B2 FeRh (Pm-3m), (110) surface, 10.6 Å film
functional: PBE
total magnetic moment per atom: 2.1 μB per atom

Ga5Al3As8 (P3m1), neutral Ga-on-Al antisite (site 3 of 3), 48-atom cell, from the pure elements
functional: SevenNet-l3i5 (machine-learned potential)
formation energy E_f: 0.3 eV